First-principles data

- one Cr atom on free-standing monolayer 1H-MoS2 with a 21.8° tilt boundary of pentagons and heptagons, with Mo-Mo bonds: RPBE on r2SCAN+rVV10 geometries (remark: not checked against measurements; assumes that the spin changes freely; leaving the opening costs more) barrier to cross the sheet from its landing position 0.74 eV
- Hf/1H-MoS2 monolayer with one upper-face S monovacancy (one Hf atom, no substrate): HSE06+rVV10 on r2SCAN+rVV10 geometries (remark: not checked against measurements; from below, a trap on the path costs more to leave) Ea for penetration of the sheet from above, from the landing site 5.31 eV, activation energy for passing through the sheet from below, starting from the landing site 1.89 eV
- one calcium atom on free-standing graphene with a double vacancy whose 4 edge atoms are replaced by oxygen: RPBE on r2SCAN+rVV10 geometries (remark: not checked against measurements) barrier to cross the sheet from its landing position 1.87 eV
- single Sb adatom on a free-standing pristine 1H-MoTe2 monolayer: rev-vdW-DF2 on r2SCAN+rVV10 geometries (remark: not checked against measurements) barrier to cross the sheet from its landing position 2.80 eV
- isolated molybdenum atom on a free-standing hexagonal BN monolayer with a divacancy: r2SCAN+rVV10 (remark: not checked against measurements; assumes that the spin changes freely; leaving the opening costs more) barrier to cross the sheet from its landing position 1.25 eV
- one Sn adatom on unsupported graphene with a four-atom hole (a C and its three first neighbours) whose 6 dangling bonds are each passivated by one H: RPBE on r2SCAN+rVV10 geometries (remark: not checked against measurements) barrier to cross the sheet from its landing position 1.35 eV
- lone Au atom on unsupported monolayer 1H-MoS2 with one S vacancy on the upper face, under 2% in-plane biaxial tension: r2SCAN+rVV10 (remark: not checked against measurements) Ea for penetration of the sheet from above, from the landing site 5.28 eV, activation energy for passing through the sheet from below, starting from the landing site 3.12 eV
- one lithium atom on an unsupported 1T-phase HfS2 monolayer with one sulfur vacancy on the upper side: r2SCAN+rVV10 (remark: not checked against measurements; a trap on the path costs more to leave) Ea for penetration of the sheet from above, from the landing site 2.19 eV, activation energy for passing through the sheet from below, starting from the landing site 2.25 eV
- single W atom on freestanding 1T-SnS2 monolayer with two S vacancies at nearest sites on opposite faces: r2SCAN+rVV10 (remark: not checked against measurements; a trap on the path costs more to leave) barrier to cross the sheet from its landing position 1.47 eV
- one iron atom on an unsupported 1T-phase ZrS2 monolayer with one sulfur vacancy on the upper side: RPBE on r2SCAN+rVV10 geometries (remark: not checked against measurements) Ea for penetration of the sheet from above, from the landing site 1.31 eV, activation energy for passing through the sheet from below, starting from the landing site 2.18 eV
- Bi single atom on freestanding graphene with a V6 hole (one C6 ring removed) edged by 6 substitutional O atoms: RPBE on r2SCAN+rVV10 geometries (remark: not checked against measurements; the top is a crossing of two electronic states) barrier to cross the sheet from its landing position 1.72 eV
- Pt adatom on free-standing 1L 1H-MoTe2 with one top-face Te atom exchanged for O: rev-vdW-DF2 on r2SCAN+rVV10 geometries (remark: not checked against measurements; a trap on the path costs more to leave; from below, a trap on the path costs more to leave) Ea for penetration of the sheet from above, from the landing site 0.45 eV, activation energy for passing through the sheet from below, starting from the landing site 0.72 eV
- one nitrogen atom on suspended defect-free monolayer 1H-WS2: RPBE-D3(0) on r2SCAN+rVV10 geometries (remark: r2SCAN+rVV10 missed the one such barrier measured; bonds of the sheet break open; a trap on the path costs more to leave; the atom probably desorbs more easily than it passes; partly strain, at r2SCAN+rVV10's lattice constant) Ea for sheet penetration from the landing site 1.69 eV
- single Ir atom on freestanding 1T-HfS2 monolayer with two S vacancies at nearest sites on opposite faces: RPBE on r2SCAN+rVV10 geometries (remark: not checked against measurements; leaving the opening costs more) barrier to cross the sheet from its landing position 2.13 eV
- one Cu adatom on free-standing monolayer 1H-MoS2 with two S vacancies, one per face at the closest possible separation, under 4% biaxial tensile strain: RPBE on r2SCAN+rVV10 geometries (remark: not checked against measurements; leaving the opening costs more) barrier to cross the sheet from its landing position 1.36 eV
- Hf adatom on free-standing 1H-WS2 monolayer with a WS_6 vacancy, one W removed with all six nearest S: HSE06+rVV10 on r2SCAN+rVV10 geometries (remark: not checked against measurements; the empty opening is metastable; leaving the opening costs more) barrier to cross the sheet from its landing position 0.21 eV